{"compound": "BaCuTeO₆(112̄0) surface", "space_group": "P312", "system": "7.7 Å thick layer", "method": "r2SCAN", "density of states N(E) averaged over approximately EF ± 0.2 eV [states/eV per atom]": 0.610}
{"compound": "ordered RuGe₀.₅Si₀.₅(110) surface", "space_group": "Fm3̄m", "system": "4.2 Å thick layer", "method": "r2SCAN", "remark": "doubtful", "density of states N(E) averaged over approximately EF ± 0.2 eV [states/eV per atom]": 0.769}
{"compound": "BaLaPd2P2", "space_group": "P-3m1", "system": "(11-20) surface, 10.5 Å film", "method": "PBEsol", "density of states N(E) averaged over approximately EF ± 0.2 eV [states/eV per atom]": 0.539}
{"compound": "Cr₃Co", "system": "film, in (001) orientation,, ~8 Å thick ({110} of the parent cubic lattice), outermost Co replaced by Ni", "method": "PBEsol", "remark": "doubtful", "density of states N(E) averaged over approximately EF ± 0.2 eV [states/eV per atom]": 1.166, "spin polarisation in the vicinity of the Fermi level [%]": 32.89, "largest atomic spin magnetic moment [Bohr magnetons]": 1.703}
{"compound": "TiW2NbO8", "space_group": "Cmm2", "system": "(010) surface, 6.9 Å film", "method": "r2SCAN", "density of states N(E) averaged over approximately EF ± 0.2 eV [states/eV per atom]": 0.451}
{"compound": "Pt₄Cu₅Al(100) surface", "space_group": "P1̄", "system": "8.4 Å thick layer", "method": "WC", "density of states N(E) averaged over approximately EF ± 0.2 eV [states/eV per atom]": 0.403}
{"compound": "LuCuAs₂(100) surface", "space_group": "P4/nmm", "system": "3.8 Å thick layer", "method": "mBEEF", "remark": "doubtful", "density of states N(E) averaged over approximately EF ± 0.2 eV [states/eV per atom]": 0.129}
{"compound": "CaAuZn₂", "system": "film, in (010) orientation,, thickness t ≈ 10 Å (ordered-cell indices), Sr substitution at the outermost Ca sites", "method": "r2SCAN", "density of states N(E) averaged over approximately EF ± 0.2 eV [states/eV per atom]": 0.580}
{"compound": "NbRuNiAl", "space_group": "I4̄m2", "method": "SCAN+rVV10", "density of states N(E) averaged over approximately EF ± 0.2 eV [states/eV per atom]": 0.577, "average electron speed at the Fermi level [10⁵ m/s]": 2.518}
{"compound": "La₂Pd₂In(100) surface", "space_group": "P4/mbm", "system": "3.9 Å thick layer", "method": "PBEsol", "remark": "doubtful", "density of states N(E) averaged over approximately EF ± 0.2 eV [states/eV per atom]": 0.809}
{"compound": "TiCoPtGa(100) surface", "space_group": "I4̄m2", "system": "5.8 Å thick layer", "method": "HSE06", "density of states N(E) averaged over approximately EF ± 0.2 eV [states/eV per atom]": 0.698}
{"compound": "TaCu₂(112̄0) surface", "space_group": "P6/mmm", "system": "6.3 Å thick layer", "method": "vdW-DF3-opt1", "density of states N(E) averaged over approximately EF ± 0.2 eV [states/eV per atom]": 0.932}
{"compound": "Co₃Si(100) surface", "space_group": "Pmmn", "system": "7.9 Å thick layer", "method": "HSE06", "density of states N(E) averaged over approximately EF ± 0.2 eV [states/eV per atom]": 0.182, "spin polarisation in the vicinity of the Fermi level [%]": 45.93, "largest atomic spin magnetic moment [Bohr magnetons]": 1.931}
{"compound": "Y₆AuSe₅(010) surface", "space_group": "C2/m", "system": "6.1 Å thick layer", "method": "r2SCAN", "density of states N(E) averaged over approximately EF ± 0.2 eV [states/eV per atom]": 0.616}
{"compound": "W₃Cr", "space_group": "Fm3̄m", "method": "vdW-DF-cx", "density of states N(E) averaged over approximately EF ± 0.2 eV [states/eV per atom]": 0.515, "average electron speed at the Fermi level [10⁵ m/s]": 4.262}
{"compound": "TaNb11", "system": "(001) film, about 15 Å thick, with Ti for the outermost Nb", "method": "HSEsol", "density of states N(E) averaged over approximately EF ± 0.2 eV [states/eV per atom]": 1.020}
{"compound": "Rh₂Si(100) surface", "space_group": "Pnma", "system": "8.0 Å thick layer", "method": "r2SCAN+rVV10", "density of states N(E) averaged over approximately EF ± 0.2 eV [states/eV per atom]": 0.662}
{"compound": "Ta₄AlSi(100) surface", "space_group": "I422", "system": "12.4 Å thick layer", "method": "r2SCAN+SOC", "density of states N(E) averaged over approximately EF ± 0.2 eV [states/eV per atom]": 0.675}
{"compound": "Ni4Cu3Zn", "space_group": "I4/mmm", "system": "(100) surface, 5.9 Å film", "method": "HISS", "remark": "doubtful", "density of states N(E) averaged over approximately EF ± 0.2 eV [states/eV per atom]": 0.245}
{"compound": "CeAl₂Ge₂", "space_group": "P3̄m1", "method": "OFR2", "density of states N(E) averaged over approximately EF ± 0.2 eV [states/eV per atom]": 1.063, "spin polarisation in the vicinity of the Fermi level [%]": 65.71, "largest atomic spin magnetic moment [Bohr magnetons]": 0.890}
{"compound": "MoRuAl(110) surface", "space_group": "I4mm", "system": "8.3 Å thick layer", "method": "HSE06", "density of states N(E) averaged over approximately EF ± 0.2 eV [states/eV per atom]": 0.457}
{"compound": "ordered Hf₂Sn₀.₅Ge₀.₅(101) surface", "space_group": "P4/mcc", "system": "8.4 Å thick layer", "method": "LDA", "density of states N(E) averaged over approximately EF ± 0.2 eV [states/eV per atom]": 0.767}
{"compound": "LaAlGe₂", "system": "film, in (001) orientation,, thickness t ≈ 7 Å (ordered-cell indices), Co substitution at the outermost Al sites", "method": "PBEsol", "density of states N(E) averaged over approximately EF ± 0.2 eV [states/eV per atom]": 1.005}
{"compound": "Y₆C₂PS₃(010) surface", "space_group": "C2/m", "system": "11.3 Å thick layer", "method": "PBEsol", "density of states N(E) averaged over approximately EF ± 0.2 eV [states/eV per atom]": 0.372}
{"compound": "Au₂Ag₁₂In₅", "system": "film, in (100) orientation,, roughly 13 angstroms thick, using the ordered phase's crystallographic axes", "method": "HSE06", "density of states N(E) averaged over approximately EF ± 0.2 eV [states/eV per atom]": 0.300}
{"compound": "InSn3", "system": "(0001) film, about 11 Å thick, with Pb for the outermost In", "method": "r2SCAN", "remark": "doubtful", "density of states N(E) averaged over approximately EF ± 0.2 eV [states/eV per atom]": 0.614}
{"compound": "GeSi3C3Sn", "space_group": "Amm2", "system": "(010) surface, 17.2 Å film", "method": "HISS", "remark": "doubtful", "density of states N(E) averaged over approximately EF ± 0.2 eV [states/eV per atom]": 0.190}
{"compound": "Ta₄Rh(110) surface", "space_group": "I4/m", "system": "15.1 Å thick layer", "method": "PBEsol", "density of states N(E) averaged over approximately EF ± 0.2 eV [states/eV per atom]": 1.031}
{"compound": "RuCoNiAl", "space_group": "I4̄m2", "method": "r2SCAN", "density of states N(E) averaged over approximately EF ± 0.2 eV [states/eV per atom]": 0.735, "average electron speed at the Fermi level [10⁵ m/s]": 3.338, "spin polarisation in the vicinity of the Fermi level [%]": -48.56, "largest atomic spin magnetic moment [Bohr magnetons]": 1.805}
{"compound": "Ti₅In₂Sb(100) surface", "space_group": "I4/mmm", "system": "8.3 Å thick layer", "method": "PBEsol", "density of states N(E) averaged over approximately EF ± 0.2 eV [states/eV per atom]": 1.096}
{"compound": "IrNi5", "space_group": "Cm", "method": "r2SCAN", "density of states N(E) averaged over approximately EF ± 0.2 eV [states/eV per atom]": 1.372, "spin polarisation in the vicinity of the Fermi level [%]": -65.98, "shear modulus (VRH average) [GPa]": 88.99, "VRH-averaged elastic modulus E [GPa]": 236.9, "largest atomic spin magnetic moment [Bohr magnetons]": 0.872, "Poisson's ratio (Voigt–Reuss–Hill average)": 0.331}
{"compound": "HfTi₂Si₂(101) surface", "space_group": "P4/mbm", "system": "6.0 Å thick layer", "method": "r2SCAN", "density of states N(E) averaged over approximately EF ± 0.2 eV [states/eV per atom]": 0.785}